First-principles data

## (111) surface of TiN with a full oxygen overlayer where the next nitrogen layer would lie and hydrogen on every third oxygen atom, O atom (bonded to Ru) of intact adsorbed RuO4, coverage 1.08 per nm²
PBEsol ΔSCF on r²SCAN+rVV10 geometries results
remark: not checked against measurements; an idealized termination; partly dissociated, with a bond stretched by over 18%; a bond of the surface opens; a charge-transfer final state, so the main line may lie higher
O 1s core-level shift (CLS) from O bound to Ru in gas-phase RuO<sub>4</sub> after conversion to the vacuum scale by adding the adsorbate-free surface's work function: -5.48 eV